DFT results

non-crystalline SiO2 with 4.1 surface OH groups per square nanometer, reaction SiMe(NMe2)3 → SiC7H21N3(H)* (in which the surface's O-H bond parts, with what it took from the surface in brackets; SiMe(NMe2)3 = tris(dimethylamino)(methyl)silane), surface cell area 1.45 nm², p = 10 Pa / transition-state theory on optB88-vdW//r²SCAN+rVV10 (remark: r2SCAN+rVV10 missed its lab check on sticking probabilities; one patch of a glass that a learned potential made; the adsorbed and transition states count from slightly different forms of the surface; the product can fall back, so it assumes a further step that takes 1 s; the reference surface relaxed to a lower form; the slab has a lower form) / log10(r_net / s⁻¹) per site at 150 °C, competing reactions neglected: 3.4 / log10(r_net / s⁻¹) per site at 250 °C, competing reactions neglected: 0.1 / log10(r_net / s⁻¹) per site at 350 °C, competing reactions neglected: -2.4 / log10(r_net / s⁻¹) per site at 450 °C, competing reactions neglected: -4.2
InGaZnO4 in a low-density amorphous state at 4.75 g/cm³, In atom (bonded to 5 O at 2.07 to 2.17 Å), defect-free, melt-quenched sample 8 / r²SCAN with semicore states (remark: such values missed their lab check, which had only other elements; a learned potential made the glass) / ¹¹⁵In nuclear quadrupole coupling constant (C_Q): -112 MHz
H/Si(001)-(2×1), H-covered everywhere but the reaction site, reaction AsH3(g) → AsH2* + H* (dissociative adsorption) at the two atoms of one dimer (bare Si and bare Si), 2.36 nm² surface cell / transition-state theory on r²SCAN+rVV10 (remark: this method missed its lab check on barriers) / base-10 logarithm of the rate constant (s⁻¹) at 800 °C, with the adsorbed state as the initial state: 10.7 / base-10 logarithm of the rate constant (s⁻¹) at 1000 °C, with the adsorbed state as the initial state: 11.0
bare Ru(0001), bis(ethylcyclopentadienyl)ruthenium adsorbed on a full inhibitor layer of iodoethane (bound by EtI → C2H4* + I* + ½ H2; 2.5 per nm²), 1.57 nm² cell / r²SCAN+rVV10 / nearest-neighbor distance from the molecule's H to inhibitor I: 3.12 angstrom / z-position of the precursor Ru relative to the top heavy atom of the undisturbed layer: 3.3 angstrom / net Bader charge of the adsorbed molecule: -0.04 e
non-crystalline HfO2 with 6.7 surface OH groups per square nanometer, reaction O-H* + SiPh(OMe)3 → O-SiPh(OMe)2* + MeOH (SiPh(OMe)3 = trimethoxy(phenyl)silane), surface cell area 1.19 nm², p = 10 Pa / transition-state theory on optB88-vdW//r²SCAN+rVV10 (remark: r2SCAN+rVV10 missed its lab check on sticking probabilities; includes a surface proton's move; one patch of a glass that a learned potential made; the saddle covers only part of the step) / kB T² d ln k/dT for the reaction from the adsorbed state at 250 °C: 0.62 eV / log10 of the surface reaction rate constant relative to the adsorbed state, k in s⁻¹, T = 250 °C: 7.1